DFT results

SiHOH on the (111) surface of molybdenum was studied in rev-vdW-DF2 (remark: this method missed its lab check), where its formation energy relative to H2O(g), SiH4(g) and H2(g) equals -3.02 eV. Within PBE0-D3(BJ)//ωB97X-D3(BJ), the gas-phase dissociation FeMe2 → FeMe + CH3 (remark: not checked against measurements) is found to have a dissociation energy at 0 K of 2.57 eV. Within hybrid DFT (HSE06), Ag_Se in free-standing monolayer 2H-MoSe2 (remark: such sites, shapes and spins missed their lab check) is found to have a spin magnetic moment per supercell, charge state -1 of 2 μ_B, a shortest Ag–Mo interatomic distance at charge -1 of 2.84 angstrom and a Bader charge of the Ag atom in charge state -1 of 0.06 e. Iridium-vacancy-assisted migration of iridium-site tin in fcc iridium (path: the lowest for long-range travel) was studied in DFT-PBEsol (remark: this method missed its lab check), where its ΔP_min, lowest principal value of the transition-state elastic dipole tensor less the orientational average of the ground-state one (P > 0 for expansion) equals -0.2 eV, its middle eigenvalue of ΔP = P_saddle − ⟨P_ground state⟩, with ⟨ ⟩ the average over orientations (positive for lattice expansion) equals 4.1 eV and its max. principal value of the migration dipole tensor, transition state minus orientational average of the ground state (> 0 for expansion) equals 18.9 eV. the reaction Ru(EtCp)(dmpd)* → Ru(EtCp)* + dmpd* on Ru(0001) precovered with 0.6 (EtCp) per nm² (1.59 nm² cell, dmpd: 2,4-dimethylpentadienyl) was studied in harmonic transition-state theory on rev-vdW-DF2 (remark: this method missed its lab check on clean surfaces' barriers; any barrier to entering the layer is left out; only an estimate, as no saddle converged; may be too fast, as any rise to the separated fragments isn't counted), where its log10 of the reactive uptake coefficient at 300 °C, excluding site blocking by the layer equals 0.0. Within B2GP-PLYP-D3(BJ)//ωB97X-D3(BJ), dissociative electron attachment to gas-phase ZrCl3(OCH2CF3) forming OCH2CF3⁻ and ZrCl3 (remark: not checked against measurements) is found to have a thermochemical onset at 0 K of 2.63 eV. Within DFT (r2SCAN), an O atom (bonded to 3 In; 2.48 Å from the defect) at interstitial H (charge +1; as a hydroxyl; nearest metals Zn at 2.4 Å, In at 2.6 Å, Zn at 2.6 Å, Zn at 2.8 Å and In at 2.9 Å) in amorphous InGaZnO4 of low density (5.24 g/cm³) (remark: not checked against measurements; a learned potential made the glass; without the cell's charged background, about 0.2 eV higher per unit of positive charge; with the core hole its sign may differ) is found to have an initial-state O 1s core-level shift (CLS) from the mean O binding energy in the defect-free film of -0.15 eV and an O 1s BE shift (initial state only, same atom, defective minus pristine) of 0.35 eV. Within DFT-PBEsol, Br_i in beta-gallium sesquioxide (in the lowest-energy configuration along its migration path) (remark: not checked against measurements) is found to have an Ω_rel for q = +1 with EF at the valence-band maximum of 22.8 Å³ and a relaxation volume ΔV_rel of the +1 charge state, Fermi energy at the conduction band edge of 30.1 Å³. Within DFT (r2SCAN), an O atom (bonded to 1 In and 3 Zn; 3.57 Å from the defect) at interstitial H (charge -1; as H on metal; nearest metals Zn at 1.8 Å, In at 1.8 Å, Ga at 2.3 Å, Zn at 2.6 Å and In at 3.5 Å) in In-Ga-Zn oxide (amorphous, 3:1:2 metal atomic ratio) (remark: such values missed their lab check; a learned potential made the glass; usually not the lowest form at this charge) is found to have a ¹⁷O quadrupolar coupling constant C_Q of -3.78 MHz and a η (EFG) of 0.46. Pd_i in anatase (titanium(IV) oxide) was studied in DD-RSH-CAM (remark: a further charge may be stable; a lower state may be missing; this method missed its lab check), where its most positive stable charge equals 4 e and its minimum stable charge state equals 0.00 e. Within HSE06 on r2SCAN geometries, In2O3 (Ia-3) doped on In sites at an atomic ratio Mo/(Mo + In) = 6.25% (1.9×10²¹ cm⁻³) (neutral dopants periodically arranged on sites of symmetry -3 with 6-fold oxygen coordination, undoped lattice constants from r2SCAN, SOC omitted) (remark: not checked against measurements; another form is close in energy, and other methods may prefer it; one dopant per cell can't show mixed charge states) is found to have a free-carrier-to-dopant ratio n_free/N_dop (carriers in host bands) of 0.00. rutile-structured TiO2 with P-for-Ti and N-for-O substitutions (2 and 2, respectively, per 8-f.u. supercell) (lowest-energy ordering found, stress-free lattice, symmetry C2, ideal rutile axes chosen so that a ≤ b, single domain, mechanically clamped response at 0 K) was studied in r2SCAN+rVV10 with PBEsol's Born charges and ε∞ (remark: this method missed its lab check; the rutile cell is partly reconstructed; the cell is polar, so this may be a frozen ferroelectric's response; undoped rutile TiO2 comes out much too soft), where its smallest principal component of the static permittivity tensor equals 16.8, its middle eigenvalue of the static dielectric tensor equals 24.3 and its maximum static dielectric eigenvalue ε_max equals 51.8. Within one-shot HSE06 on r2SCAN+rVV10 orbitals and geometries, a free-standing (010) slab of monoclinic (P21/c) ZrO2 with 6 cation layers (2-by-1 cell, both faces clean) (remark: not checked against measurements; the k-mesh can miss a band edge) is found to have an ionisation energy (mean of both faces) of 8.91 eV, an electron affinity averaged over both surfaces of 3.69 eV and a calculated energy band gap (counting any surface states) of 5.22 eV. Within HSE06 on r2SCAN geometries, a Zn atom (bonded to 4 O; 2.25 Å from the defect) at interstitial H (charge +1; as a hydroxyl; nearest metals Zn at 2.3 Å, Zn at 2.4 Å, Zn at 2.4 Å, Zn at 2.6 Å and Zn at 2.6 Å) in amorphous indium-zinc oxide (1:3 In:Zn) (remark: such values missed their lab check; a learned potential made the glass; the sign means little, as η is near 1) is found to have a ⁶⁷Zn quadrupolar coupling constant C_Q of 19.0 MHz. Within r2SCAN+rVV10//rev-vdW-DF2, the surface dissociation step Si2Cl6(ad) → 2 SiCl3(ad) on NiSi(111), Ni/Si termination (remark: the same calculation in rev-vdW-DF2 missed its lab check; only an estimate, as no saddle converged) is found to have an energy barrier for the surface reaction from the adsorbed initial state of 0.75 eV and a transition-state energy relative to the gas-phase reactant of 0.18 eV. A Zn atom (neighbours O at 1.85, 1.88 and 1.95 Å; nearest metal Zn at 2.90 Å; 2.43 Å from the defect) at an O vacancy (charge +2; the missing O was bonded to 2 In and 2 Zn; nearest metals In at 2.2 Å, Zn at 2.3 Å, Zn at 2.4 Å, In at 2.6 Å and Zn at 3.4 Å) in amorphous indium-zinc oxide (1:2 In:Zn) was studied in r2SCAN ΔSCF (remark: not checked against measurements; a learned potential made the glass; includes a lasting rearrangement of the glass; without the cell's charged background, about 0.2 eV higher per unit of positive charge), where its Zn 2p chemical shift in binding energy, referenced to the average of all Zn sites in the defect-free film equals 1.12 eV. a-In-Zn-O (In:Zn = 1:1) containing an O_i defect (charge -1, with O bonded to Zn at 1.96 Å, Zn at 2.03 Å, Zn at 2.16 Å, In at 2.16 Å) was studied in DFT (r2SCAN) (remark: a learned potential made the glass), where its Bader charge on that O atom equals -1.11 e. Within transition-state theory on ωB97M-V//PBE0-D3(BJ), the gas-phase reaction GaCl2(NEt2) → GaHCl2 + EtN=CHMe (remark: not checked against measurements) is found to have a decadic logarithm of k∞ in s⁻¹ at a temperature of 200 °C of -4.9, a decadic logarithm of k∞ in s⁻¹ at a temperature of 300 °C of -1.7 and a decadic logarithm of k∞ in s⁻¹ at a temperature of 400 °C of 0.5. Within HISS, defect complex of an oxygen vacancy and an added nitrogen atom near the a-Al2O3/a-InGaZnO4 heterointerface (1.5 Å deep in a-InGaZnO4, measured from interface 1) (remark: one site in one model; a nearby site is lower; a lower state of another sort isn't counted; a lower structure may be missing; the passivant doesn't stay bonded at the defect; the defect moves or rebonds away from this site; its depth differs with its charge; not checked against measurements) is found to have an energy of reaction for passivation, atoms referenced to N2 molecules, Fermi energy at midgap of a-InGaZnO4 (negative = exothermic) of 1.26 eV and an energy of reaction for passivation from NH3 with 3/2 H2 given off, Fermi energy at midgap of amorphous InGaZnO4 (negative = exothermic) of 2.49 eV. Within r2SCAN+rVV10, a shorted capacitor of wurtzite Ga0.67Sc0.33N (0001) between N-ended TiN(111) electrodes (8 cation planes thick, ordered alloy with zigzag chains of the rarer cation, rock-salt TiN strained to fit the film, abrupt single-domain model) (remark: not checked against measurements) is found to have an out-of-plane zero-field polarization of the structure at the film center, relative to the layered hexagonal phase of 112.0 μC/cm2, an electric displacement field (D) at the film midplane of 110.2 μC/cm2, a perpendicular strain ε⊥ at the centre of the film, measured from bulk with the same in-plane lattice of -0.1 % and an average out-of-plane polar cation–anion displacement in the bulk of 0.58 angstrom. Within DFT-PBEsol, Co_Nb in columbium (Nb) (Im-3m) (remark: it's magnetic in only some functionals) is found to have a local magnetic moment of the Co defect atom, positive when parallel to the cell's total moment of 0.00 μ_B. RhScSi (Pnma) (relaxed using the r2SCAN functional, b the shortest axis and c the longest) was studied in DFT (r2SCAN), where its areal ballistic conductance for transport normal to the (001) plane equals 0.255 ×10¹⁵ S/m², its areal ballistic conductance for transport normal to the (100) plane equals 0.227 ×10¹⁵ S/m², its areal ballistic conductance for transport normal to the (010) plane equals 0.352 ×10¹⁵ S/m², its areal ballistic conductance for transport normal to the (110) plane equals 0.326 ×10¹⁵ S/m², its areal ballistic conductance for transport normal to the (101) plane equals 0.267 ×10¹⁵ S/m² and its areal ballistic conductance for transport normal to the (011) plane equals 0.344 ×10¹⁵ S/m². Off-center H on the Co site in cobalt monosilicide (CoSi) (P213) was studied in PBEsol + defect scattering theory (remark: not checked against measurements; only the initial slope, as a whole at.% may add far less; may not be converged with the cell's size), where its Δρ0/c in the dilute limit equals 299 μΩ cm per at.%. the reaction CCCC* → 2 C2* on Si-terminated C54-TiSi2(111) was studied in harmonic transition-state theory on r2SCAN+rVV10//rev-vdW-DF2 (remark: the same calculation in rev-vdW-DF2 missed its lab check on barriers; the surface itself rearranges), where its log10(kf/s⁻¹) at 200 °C equals 1.6, its log10(kf/s⁻¹) at 300 °C equals 3.7, its log10(kf/s⁻¹) at 400 °C equals 5.1 and its common logarithm of the rate constant of the back reaction in s⁻¹ per site, at 300 °C and unit coverages equals 4.5.